DFT results

PBEsol+DMFT predicts that ZrCr2Al4 in I4/mmm has a largest persistent d-electron local moment in the paramagnet of 0.700 μB, a maximum instantaneous local moment of a d shell of 2.148 μB and a quasiparticle mass renormalization of 1.564.

PBEsol+DMFT gives Sr2PtNiO6 in R-3 a largest persistent d-electron local moment in the paramagnet of 0.253 μB and a maximum instantaneous local moment of a d shell of 1.287 μB.